Calculated properties

PBE predicts that laffittite (AgHgAsS₃) has a formation energy of -0.12 eV per atom.
CHGNet 0.3.0 (machine-learned potential) predicts that TiTaC₂ (space group R3̄m) has an average volume per atom of 10.8 Å³ per atom.
PBE predicts that MnCo₇ (space group P4/mmm) (+2.4% biaxial strain in the (001) plane, other dimensions held) has a magnetic moment per atom of 1.68 μ_B/atom.
PBE+D3(BJ) gives HfZrF8 (space group P2) an avg. 1NN shell distance (F site) of 2.127 angstrom.
PBEsol predicts that Li2O (space group Fm-3m) (+1.2% biaxial strain in the (110) plane) has a frequency of the lowest Γ-point optical mode (negative values denote imaginary frequencies) of 421.0 cm-1.
MACE-MPA-0+D3(BJ) (machine-learned potential) predicts that Cd4Hg2SeS5 (space group P3m1) has a K0 of 54 GPa.
SevenNet-0+D3(BJ) (machine-learned potential) gives CdHg2S3 (space group P3m1) an average volume per atom of 25.8 Å³ per atom.
PBE+U gives Co₃TlO₄ (space group I4/m) an average volume per atom of 13.4 Å³ per atom.
PBEsol predicts that Co3Pt3Al2 (space group Fmmm) has a formation energy of -0.45 eV per atom.
TPSS gives ZnB4Sn (space group Pmmm) a computed band gap of 0.00 eV.
PBE+D3 gives Al₃P₂As (space group P3m1) (+2.25% shear strain between [11-20] and [1-100]) (remark: doubtful) an electron effective mass of 0.33 m_0.
HSE06 gives KLaZrTiO₆ (space group P2/m) (at 4.5 GPa) a computed band gap of 3.62 eV.
r2SCAN predicts that Mn5FeSi2 (space group Amm2) has a formation energy of -0.17 eV per atom.
PBEsol predicts that Co₆Pd (space group C2/m) (-2.4% biaxial strain in the (001) plane) has a magnetic moment per atom of 1.45 μ_B/atom.
LDA gives FeCoC2O6 (space group R-3) (-1.6% biaxial strain in the (0001) plane) a unit-cell edge length a of 4.525 angstrom, a unit-cell parameter c of 14.66 angstrom, a ρ_calc of 4.500 g/cc, an average nearest-neighbor distance of 1.437 angstrom, a shortest bond length from O to its first coordination sphere of 1.287 angstrom and a longest O bond length in the first coordination shell of 1.287 angstrom.
r2SCAN gives h-BN (space group P6₃/mmc) (-3% uniaxial strain along [11-20], other dimensions held) (remark: doubtful) a harmonic mean of the directional hole effective masses of 0.983 m_0.